With HSE06+SOC, we obtain for holes in PtGeSe4 [C2/m] an absolute Seebeck coefficient S(T = 300 K) at doping level N = 1e+18 cm⁻³ of 444 uV/K, an absolute Seebeck coefficient S(T = 300 K) at doping level N = 1e+19 cm⁻³ of 250 uV/K, an absolute Seebeck coefficient S(T = 300 K) at doping level N = 1e+20 cm⁻³ of 88 uV/K and an absolute Seebeck coefficient S(T = 300 K) at doping level N = 1e+21 cm⁻³ of 27 uV/K.

With r2SCAN+SOC, we obtain for holes in Ge3Si13 [P1] (remark: The undoped crystal's own electrons and holes change the coefficient by 10 μV/K or more up to 10¹⁹ per cm³ at 900 K, and the second set's often at heavier doping and lower temperature too. Those values hang on the gap, and on giving electrons and holes the same relaxation time. r2SCAN usually makes a gap too narrow. HSE06 gives these bands a gap of 1.06 eV) an absolute Seebeck coefficient S(T = 300 K) at doping level N = 1e+18 cm⁻³ of 480 uV/K, an absolute Seebeck coefficient S(T = 300 K) at doping level N = 1e+19 cm⁻³ of 290 uV/K, an absolute Seebeck coefficient S(T = 300 K) at doping level N = 1e+20 cm⁻³ of 130 uV/K and an absolute Seebeck coefficient S(T = 300 K) at doping level N = 1e+21 cm⁻³ of 30 uV/K.